First-principles data

At the GGA-PBEsol level, Bi substituting for V (site 2 of 3) in Ba5V5O14 in P-3m1 (1 in 5) shows a substitutional energy of 3.99 eV.
According to SevenNet-0 (machine-learned potential), a S-on-N substitution (SN) in hexagonal Li3N in P6/mmm (1 in 8) has a substitutional energy of -1.90 eV.
According to HSE06, a C-on-As substitution (CAs) (site 3 of 5) in monoclinic Ga4In4P3As5 in Pm (1 in 10) (remark: doubtful) has a substitutional energy of 3.30 eV.
According to r²SCAN, an As-on-Nb substitution (AsNb) in cubic perovskite NbBaO3 in Pm-3m (1 in 7) has a substitutional energy of 4.98 eV.
According to GGA-PBEsol, a Ta-on-Ti substitution (TaTi) (14-fold site) in tetragonal WTi in I4/mmm (1 in 16) has a substitutional energy of -0.03 eV.
According to r²SCAN+rVV10, a Cr-on-Ge substitution (CrGe) in thortveitite-type In2Ge2O7 (1 in 8) has a substitutional energy of -0.60 eV.
At the WC level, zinc replacing boron in InAl2BP4 in #38 (1 in 4) (remark: doubtful: it includes the strain energy of another functional's geometry) shows a substitutional energy of -1.41 eV.
According to HSE06, an In-on-Se substitution (InSe) in monoclinic CaSeO3 in P21/c (1 in 8) has a substitutional energy of 1.79 eV.
According to r²SCAN, Ca substituting for Ba (site 2 of 2) in Ba2BiNbO6 in C2/c (1 in 8) (remark: doubtful: it includes the strain energy of another functional's geometry) has a substitutional energy of 0.32 eV.
At the rVV10 level, S substituting for I (site 3 of 6) in ReI3 in P21/m (1 in 18) shows a substitutional energy of 0.56 eV.
According to r²SCAN, a Lu-on-Ti substitution (LuTi) in rhombohedral Ni4Ti3 in R-3 (1 in 12) has a substitutional energy of 0.30 eV.
According to mBEEF, an O-on-N substitution (ON) (next to 4 Hf and 2 W) in tetragonal W3HfN2 in P4mm (1 in 8) (remark: doubtful: it includes the strain energy of another functional's geometry) has a substitutional energy of -1.49 eV.
According to MACE-MPA-0 (machine-learned potential), a Te-on-Sb substitution (TeSb) in rhombohedral ZnLaSbS in R-3m (1 in 8) has a substitutional energy of -0.61 eV.
At the optPBE-vdW level, a Cu-on-Zn substitution (CuZn) in monoclinic InZnGeAs3 in Cm (1 in 6) (remark: doubtful: it includes the strain energy of another functional's geometry) shows a substitutional energy of 0.80 eV.
At the AM05 level, a Lu-on-Mg substitution (LuMg) in antifluorite Mg2Ge (1 in 32) shows a substitutional energy of -0.17 eV.
According to PET-OMat-S (machine-learned potential), a Lu-on-Pb substitution (LuPb) in tetragonal PbSe2 in I4/mcm (1 in 8) has a substitutional energy of -2.66 eV.
According to LDA, a Sc-on-Pd substitution (ScPd) in L12 SnPd3 (1 in 24) (remark: doubtful: it includes the strain energy of another functional's geometry) has a substitutional energy of -1.18 eV.
According to GGA-PBEsol, a Sc-on-vanadium substitution (Sc_V) in C15 V2Ta in Fd-3m (1 in 16) has a substitutional energy of 2.06 eV.
According to r²SCAN, a Zr-on-Hf substitution (ZrHf) (site 1 of 3) in tetragonal ZnRh4Hf5 in P4/mmm (1 in 20) has a substitutional energy of 0.17 eV.
According to r²SCAN, an Al-on-B substitution (AlB) in orthorhombic GaBNP in Pmc21 (1 in 8) has a substitutional energy of -1.00 eV.
At the PET-MAD-S 1.6 (machine-learned potential) level, a Pt-on-Sn substitution (PtSn) in stannite SnZnCu2S4 (1 in 4) shows a substitutional energy of 1.81 eV.
At the r²SCAN level, an In-on-Pd substitution (InPd) in tetragonal RuPdCaGe2 in I-4m2 (1 in 5) shows a substitutional energy of 2.38 eV.
At the r²SCAN+rVV10 level, Au substituting for Pd in PdGa5 in I4/mcm (1 in 4) (remark: doubtful: it includes the strain energy of another functional's geometry) shows a substitutional energy of 1.31 eV.
At the GGA-PBEsol level, a B-on-C substitution (BC) (site 4 of 4) in triclinic NbTa3Ti4C8 in P-1 (1 in 16) shows a substitutional energy of 0.49 eV.
According to r²SCAN, a S-on-O substitution (SO) (site 2 of 3) in orthorhombic BaSiO3 in P212121 (1 in 24) has a substitutional energy of 2.93 eV.
At the r²SCAN+SOC level, Te substituting for Sb (next to 4 Al) in In2Al3As3Sb2 in Imm2 (1 in 10) (remark: doubtful: it includes the strain energy of another functional's geometry) shows a substitutional energy of 0.34 eV.
At the r²SCAN level, a Mo-on-Co substitution (MoCo) in tetragonal CoTa2 in I4/mcm (1 in 8) shows a substitutional energy of 2.02 eV.
According to r²SCAN, Zn substituting for Ni in AuNiBi in F-43m (1 in 8) has a substitutional energy of 0.01 eV.
At the HSE06 level, a Zn-on-Co substitution (ZnCo) in cubic Co4IrTa in F-43m (1 in 16) (remark: doubtful: it includes the strain energy of another functional's geometry) shows a substitutional energy of -0.48 eV.
At the BEEF-vdW level, a Re-on-Mg substitution (ReMg) in hexagonal MgB2 (1 in 24) shows a substitutional energy of -0.57 eV.
At the r²SCAN+rVV10 level, a Pb-on-Si substitution (PbSi) in tetragonal SiO2 in I-42d (1 in 16) shows a substitutional energy of 7.78 eV.
According to GGA-PBEsol, a Sb-on-S substitution (SbS) (site 2 of 2) in orthorhombic HgCdS2 in Pmc21 (1 in 16) has a substitutional energy of 2.10 eV.